With SevenNet-l3i5 (machine-learned potential), we obtain for AgCrTe₂ in R3m (remark: without LO-TO splitting) a highest optical phonon frequency at Γ of 197 cm-1.